Task: estimate the SevenNet-l3i5 (machine-learned potential) result for AlCdF5 in Immm.
Answer: heat of formation -3.00 eV atom⁻¹

Task: estimate the LDA result for GaMo3C2 in P6_3/mmc (remark: doubtful: it includes the strain energy of another functional's geometry).
Answer: heat of formation -0.10 eV atom⁻¹

Task: estimate the MS-B86bl result for In4Fe in Im-3m.
Answer: heat of formation 0.06 eV atom⁻¹

Q: What does SevenNet-0 (machine-learned potential) give for Sr2HfSnO6 in P4/mmm?
A: The heat of formation is -2.82 eV atom⁻¹.

Task: estimate the r²SCAN-L result for GaIn3Mn8Fe4 in Pm-3m (remark: doubtful: it includes the strain energy of another functional's geometry).
Answer: heat of formation 0.09 eV atom⁻¹

Task: estimate the PET-OMat-S (machine-learned potential) result for NaCuMnTeSe in P3m1.
Answer: heat of formation -0.47 eV atom⁻¹

Task: estimate the MS-B86bl result for Pd8YLa3Cd4 in R-3m.
Answer: heat of formation -0.67 eV atom⁻¹

Q: What does r2SCAN give for NbNi4Al in F-43m?
A: The heat of formation is -0.30 eV atom⁻¹.

Task: estimate the rMS-RPBEl result for cadmium zirconate in R-3 (remark: doubtful: it includes the strain energy of another functional's geometry).
Answer: heat of formation -2.30 eV atom⁻¹

Q: What does r²SCAN+D3(BJ) give for SnIrSe4 in P2/m?
A: The heat of formation is -0.42 eV atom⁻¹.

Q: What does OFR2 give for Ba2Cu2AsSbF2 in P4mm (remark: doubtful: it includes the strain energy of another functional's geometry)?
A: The heat of formation is -1.78 eV atom⁻¹.

Q: What does MS2 give for CuAuSb in F-43m?
A: The heat of formation is 0.04 eV atom⁻¹.

Q: What does SCAN give for CrPbLi2O4 in I-42m (remark: doubtful: it includes the strain energy of another functional's geometry)?
A: The heat of formation is -1.98 eV atom⁻¹.

Q: What does PBEsol give for Zn2RbCsSbP in P-3m1?
A: The heat of formation is -0.33 eV atom⁻¹.

Q: What does HSE06+D3(BJ) give for WSSe in P3m1 (remark: doubtful: it includes the strain energy of another functional's geometry)?
A: The heat of formation is -0.78 eV atom⁻¹.

Q: What does optB86b-vdW give for GaAgLa2 in Fm-3m?
A: The heat of formation is -0.43 eV atom⁻¹.

Q: What does MACE-MPA-0 (machine-learned potential) give for Ag5SbO4Se in P4/nmm?
A: The heat of formation is -0.55 eV atom⁻¹.

Task: estimate the r²SCAN+D4 result for ordered Mg0.25Zn0.75Se in P3m1.
Answer: heat of formation -0.99 eV atom⁻¹

Q: What does WC give for Ga2Al2Sc3N7 in R3m (remark: doubtful: it includes the strain energy of another functional's geometry)?
A: The heat of formation is -1.49 eV atom⁻¹.

Task: estimate the HSE06 result for ZrHg3Se2Br6 in P2_1/c.
Answer: heat of formation -0.97 eV atom⁻¹

Q: What does PBEsol give for WMoBa2O8 in I-4?
A: The heat of formation is -2.67 eV atom⁻¹.

Q: What does PET-OMAD-S (machine-learned potential) give for In2MgGeN4 in Pmm2?
A: The heat of formation is -0.11 eV atom⁻¹.

Task: estimate the PBEsol result for YNaSSe in R3m.
Answer: heat of formation -1.81 eV atom⁻¹

Task: estimate the AM05 result for Al2W3Ti2Ta in C2 (remark: doubtful: it includes the strain energy of another functional's geometry).
Answer: heat of formation -0.12 eV atom⁻¹